First-principles data

According to TM, a (010) slab of Cr-Ir-Ni compound CrIrNi (#11) (film 4.2 angstroms in thickness) has a work function of 5.14 eV. At the optB86b-vdW level, the (101) surface of CaMnSb2 (P4/nmm) (11.9 Å film) (remark: not the ground state) shows a work function of 4.33 eV. At the LDA level, a (11-20) slab of strontium gold germanide SrAu6Ge (#166) (film 17.1 angstroms in thickness) shows a work function of 4.85 eV. According to HSE06, a (100) slab of V-Cr compound VCr7 (#139) (film 4.0 angstroms in thickness) has a work function of 4.74 eV.